Ca4Pd2N (No. 139); vdW-DF2; density of states within about 0.2 eV of the Fermi level: 0.516 states/eV per atom
VPt (P4/mmm), (110) surface, 9.4 Å film; LDA (VWN); density of states within about 0.2 eV of the Fermi level: 1.102 states/eV per atom